With GW (G0W0 from PBE), we obtain for GaAl2Sb3 in P3m1, trigonal (at 3 GPa) a calculated electronic band gap of 1.3 eV.
With HSE06@PBE, we obtain for NaAgNb2O6 in R3, rhombohedral (at 2 GPa) a calculated electronic band gap of 3.9 eV.
With r²SCAN+rVV10, we obtain for PbCdI4 in P3m1, trigonal a calculated electronic band gap of 2.3 eV.
Calculations on Mo3ReS8 in Imm2, orthorhombic (at 1 GPa) with PBE+D3(BJ) yield a calculated electronic band gap of 0.0 eV.
Calculations on Ba3Si2 in P43212 with r2SCAN yield a calculated electronic band gap of 0.6 eV.
With PBE, we obtain for Sr2TiNbO6 in P4/mmm (+1.5% shear strain between [110] and [001]) a calculated electronic band gap of 0.0 eV.
Calculations on In3NAsSb in P3m1, trigonal (+1.6% biaxial strain in the (0001) plane, other dimensions held) with LDA yield a calculated electronic band gap of 0.0 eV.
Calculations on ScAl5N6 in C2/m, monoclinic (-2% uniaxial strain along [010]) with HSE06 yield a calculated electronic band gap of 3.9 eV.
Calculations on KYHf2O6 in P4/mmm, tetragonal with revTPSS yield a calculated electronic band gap of 3.2 eV.
Calculations on ThZr2O6 in C2/m, monoclinic with HSE06 yield a calculated electronic band gap of 6.1 eV.
With PBE, we obtain for zinc-blende Si0.5Ge0.5 a calculated electronic band gap of 0.6 eV. Experimentally, Si0.5Ge0.5 (alloy, amorphous) has an optical gap of 1.43 eV (film, hydrogenated a-Si,Ge:H, about 50 at.% Ge, magnetron sputtered, Tauc plot).
Calculations on Sr2ZrSnO6 in P4/mmm, tetragonal (at 3 GPa) with GW (G0W0 from PBE) yield a calculated electronic band gap of 4.2 eV.
Calculations on Rb2S3 in Cmc2_1, orthorhombic (-1% biaxial strain in the (100) plane) with GLLB-SC yield a calculated electronic band gap of 2.9 eV.
Calculations on Sn4SSe2Te in Pm, monoclinic with LDA yield a calculated electronic band gap of 0.5 eV.
With LDA, we obtain for SnSi2O6 in C2, monoclinic a calculated electronic band gap of 3.1 eV.
With HSE06@PBE, we obtain for tetragonal CsAuI3 (+2.4% biaxial strain in the (100) plane) a calculated electronic band gap of 1.2 eV. In experiments on unstrained CsAuI3 (mixed-valence double perovskite, I4/mmm), the band gap is 1.31 eV (direct).